{"compound": "trigonal Ta4NbMoC3 (tantalum niobium molybdenum carbide)", "space_group": "P3m1, no. 156", "method": "MACE-MPA-0 (machine-learned potential)", "bulk modulus K [GPa]": 271}
{"compound": "orthorhombic Zn2InPN4", "space_group": "Pmn21, no. 31", "method": "PET-OMat-S (machine-learned potential)", "bulk modulus K [GPa]": 154}
{"compound": "orthorhombic Mg2Cd4S5Se", "space_group": "Pmm2, no. 25", "method": "MACE-MPA-0 (machine-learned potential)", "bulk modulus K [GPa]": 70}
{"compound": "orthorhombic W2SiGe3", "space_group": "Amm2, no. 38", "method": "GGA-PBEsol", "bulk modulus K [GPa]": 201}